Calculated properties

HfSiO4 (space group Cmmm) by DD-RSH-CAM → calculated lowest direct bandgap 4.872 eV
monoclinic PdCrSe4 (space group P2/m), FM by HSE06 → calculated band gap Eg 0.00 eV